{"compound": "orthorhombic ordered KCl0.6Br0.4", "space_group": "Immm", "system": "(100) facet, film thickness 6.7 Å", "method": "PBEsol", "mean NN distance [Å]": 3.088, "slab thickness between the outermost nuclei [Å]": 4.627, "minimum interatomic distance [Å]": 3.049}
{"compound": "orthorhombic MoTa", "space_group": "Cmmm", "system": "(100) facet, film thickness 8.1 Å", "method": "PBE", "mean NN distance [Å]": 2.679, "slab thickness between the outermost nuclei [Å]": 6.295, "minimum interatomic distance [Å]": 2.622}
{"compound": "tetragonal tungsten digermanide", "space_group": "I4/mmm", "system": "(001) facet, film thickness 12.3 Å", "method": "PBEsol", "mean NN distance [Å]": 2.677, "slab thickness between the outermost nuclei [Å]": 10.97, "minimum interatomic distance [Å]": 2.659}
{"compound": "L11 CuNi", "system": "(10-10) facet, film thickness 3.6 Å", "method": "PBEsol", "mean NN distance [Å]": 2.383, "slab thickness between the outermost nuclei [Å]": 2.498, "minimum interatomic distance [Å]": 2.318}
{"compound": "trigonal magnesium silicon nitride", "space_group": "P3m1", "system": "(11-20) facet, film thickness 4.6 Å", "method": "PBEsol", "mean NN distance [Å]": 1.769, "slab thickness between the outermost nuclei [Å]": 3.515, "minimum interatomic distance [Å]": 1.635}
{"compound": "orthorhombic silicon(IV) oxide", "space_group": "Pna21", "system": "(010) facet, film thickness 7.1 Å", "method": "PBE", "mean NN distance [Å]": 1.600, "slab thickness between the outermost nuclei [Å]": 6.146, "minimum interatomic distance [Å]": 1.533}
{"compound": "diantimony triselenide", "system": "two-dimensional (2D) nanosheet", "method": "PBEsol", "mean NN distance [Å]": 2.636, "geometric thickness (center to center of the outermost atoms) [Å]": 6.934, "unit-cell edge length a [Å]": 3.932, "b-axis length [Å]": 14.19, "average nearest-neighbor distance for selenium atoms [Å]": 2.642}
{"compound": "rock salt cadmium monosulfide", "system": "(110) facet, film thickness 17.2 Å", "method": "PBEsol", "mean NN distance [Å]": 2.639, "slab thickness between the outermost nuclei [Å]": 15.35, "minimum interatomic distance [Å]": 2.572}
{"compound": "pyrite-type gold diantimonide", "system": "(001) facet, film thickness 13.3 Å", "method": "PBEsol", "mean NN distance [Å]": 2.727, "slab thickness between the outermost nuclei [Å]": 11.56, "minimum interatomic distance [Å]": 2.704}
{"compound": "rhombohedral elemental antimony", "system": "(11-20) facet, film thickness 8.7 Å", "method": "PBE", "mean NN distance [Å]": 2.892, "slab thickness between the outermost nuclei [Å]": 6.344, "minimum interatomic distance [Å]": 2.870}
{"compound": "rhombohedral graphite (carbon)", "system": "two-dimensional (2D) nanosheet, 4-layer", "method": "rVV10", "mean NN distance [Å]": 1.426, "geometric thickness (center to center of the outermost atoms) [Å]": 10.19, "average spacing between neighboring layers [Å]": 3.397}
{"compound": "tetragonal BiMgK", "space_group": "P4/nmm", "system": "(100) facet, film thickness 9.7 Å", "method": "r2SCAN", "mean NN distance [Å]": 3.114, "slab thickness between the outermost nuclei [Å]": 7.533, "minimum interatomic distance [Å]": 2.826}